Ga2Te3 [C2/m]
functional: vdW-DF2
energy of formation: -0.22 eV per atom
observed: Ga2Te3 (α, F-43m): formation enthalpy = -239 kJ/mol